Calculations on phenakite-type BeP2N4 with r²SCAN yield a rms displacement along one axis at 0 K (Be) of 0.057 Å, a rms displacement along one axis at 0 K (P) of 0.035 Å and a rms displacement along one axis at 0 K (N) of 0.048 Å.
With r2SCAN+U and HSE06, we obtain for InGa2MoO6 in #15 a highest polar longitudinal frequency of 757 cm-1.
Calculations on n-type conduction in LaPt2B in #180 with r2SCAN with spin–orbit coupling (remark: The undoped crystal's own electrons and holes change the coefficient by 10 μV/K or more up to 10²¹ per cm³ at 300 K, up to 10²¹ at 600 K and up to 10²¹ at 900 K, and the second set's often at heavier doping and lower temperature too. Those values hang on the overlap, and on giving electrons and holes the same relaxation time. r2SCAN can close a real gap. HSE06 gives these bands no gap) yield a Seebeck coefficient at 600 K (doping 1e+18 per cm³) of -1 μV/K, a Seebeck coefficient at 600 K (doping 1e+19 per cm³) of -1 μV/K, a Seebeck coefficient at 600 K (doping 1e+20 per cm³) of -2 μV/K and a Seebeck coefficient at 600 K (doping 1e+21 per cm³) of -4 μV/K.
Calculations on MoO3 in #62 with HSE yield an electronic permittivity of 4.84, a refractive index of 2.20, a birefringence of 0.429, a reflectance below the gap of 0.141 and an electronic polarisability of 7.40 Å³ per formula unit. Experiment gives it an electronic permittivity of 5 (300 K, average over directions) and a refractive index of 2.3.